Simulation summary

compound; symmetry; functional; remark; result
Rb3Mo7S14F3; No. 2; r2SCAN; -; calculated least direct gap 1.67 eV
Li2Mg(CO3)2; No. 5; PBE0; -; "calculated least direct gap 8.35 eV; density 2.20 g/cm³; energy above competing phases 62 meV/atom"
K2Na3Te3; No. 87; HSE06; -; calculated least direct gap 0.81 eV
TmScS3; No. 155; HSE06; 4f levels left out; calculated least direct gap 3.10 eV